Computed values

Calculations on the (1 1 0) facet of AgMgVO4 [Pnma] (O termination above O, from the bulk band edges) with r²SCAN yield an electron affinity of 4.4 eV.

With HSE06, we obtain for the (1 1 1) facet of GdCu2O4 [C2/c] (Cu termination above O, from the bulk band edges) an electron affinity of 4.0 eV.

With r2SCAN+rVV10 with HSE06 band edges, we obtain for substitutional vanadium on the magnesium site in MgCd4Se5 [I-4] a transition level above valence band (+2/+1) of 0.05 eV, a transition level below conduction band (+2/+1) of 1.89 eV, a transition level above valence band (+1/0) of 1.64 eV and a transition level below conduction band (+1/0) of 0.30 eV.

Calculations on the (1 1 0) facet of gadolinium hexaboride [Pm-3m] (half a layer of GdB2 termination above 2 B) with r²SCAN yield a surface energy of 1.8 J/m².

With r²SCAN, we obtain for the (001) surface of WAl4 [Cm] (ending in W over 2 Al and, on the other side, ending in 2 Al over Al) a mean surface energy of 1.81 J/m² and a mean tensile surface stress averaged over directions of 1.1 N/m.

Calculations on a self-trapped hole (STH) in Cu2ZnSiTeS3 [Cm] with r²SCAN (remark: no self-trapped carrier was found) yield a trapping energy of 0.00 eV.

Calculations on a neutral vacancy on the boron sublattice in hexagonal vanadium diboride (B-rich limit) with r²SCAN yield a defect formation energy of 0.8 eV.

With r2SCAN+rVV10, we obtain for a neutral vacancy on the oxygen sublattice in SrSn2O3 [Pcca] (8f site at (0.07, 0.16, 0.95), O-rich conditions) a unrelaxed formation energy of 4.92 eV and a change of net moment of 0.0 μB.

Calculations on the (1 1 2) facet of ScCrPd6 [P4/mmm] (ScCrPd6 termination above ScCrPd6) with r²SCAN yield a tensile surface stress averaged over directions of 1.6 N/m.

With r²SCAN, we obtain for the (10-14) facet of lithium bifluoride [R-3m] (F termination above LiH, from the bulk band edges) an ionization potential of 9.9 eV.

Calculations on substitutional molybdenum on the vanadium site in β-magnesium pyrovanadate (2i site at (0.46, 0.15, 0.36)) with DD-RSH-CAM (remark: further charges may be stable) yield a zero phonon line (electron capture at charge +1) of 3.65 eV, a relaxation energy (electron capture at charge +1) of 1.33 eV, a mean phonon energy (electron capture at charge +1) of 96 meV, a lower bound on the Huang Rhys factor (electron capture at charge +1) of 13.8, a classical barrier to nonradiative capture (electron capture at charge +1) of 1.01 eV and an emission peak if radiative (electron capture at charge +1) of 2.32 eV.

With r²SCAN, we obtain for the (0 1 0) facet of CrSn2 [Fddd] (half a layer of Cr2Sn2 termination above Sn, Sn, Cr2Sn2 and Sn) a tensile surface stress averaged over directions of 1.2 N/m.